{"compound": "bare amorphous HfO₂ plus 10.0 HF/nm²", "system": "recoil ejection of HF from the surface, one run with HF recoiling as a unit at an initial 1.57 eV along the outward normal, bound to the surface by 1 F–Hf bond, its F starting 1.84 Å below the uppermost atom, 1.19 nm² supercell at 0 K", "method": "r2SCAN molecular dynamics", "remark": "may be off, as the trajectory didn't conserve energy well; a learned potential made the glass", "attractive force drawing HF back to the surface after 13.3 fs [eV/Å]": 0.58, "attractive force drawing HF back to the surface after 28.3 fs [eV/Å]": 0.58, "attractive force drawing HF back to the surface after 44.8 fs [eV/Å]": 0.66, "attractive force drawing HF back to the surface after 65.8 fs [eV/Å]": 0.46, "attractive force drawing HF back to the surface after 92.8 fs [eV/Å]": 0.27, "attractive force drawing HF back to the surface after 125.8 fs [eV/Å]": 0.13}